Computed values

Formula & System & Functional & Remark & ⁷¹Ga NMR quadrupolar coupling parameter C_Q [MHz] \\
\hline
a-InGaZnO$_{4}$ model prepared by cooling at 3 K/ps & Ga atom (bonded to 4 O; 3.71 Å from the defect) at an O vacancy holding one H (charge -1; as H on metal; the missing O was bonded to 2 In, 1 Ga and 1 Zn; nearest metals In at 1.3 Å, In at 2.1 Å, Ga at 2.3 Å, Zn at 2.7 Å and Ga at 3.4 Å) & HSE06 on r2SCAN geometries & such values missed their lab check; a learned potential made the glass; metals trap two of the electrons, and in HSE06 such forms are almost never as stable as charge +1 & 24.1 \\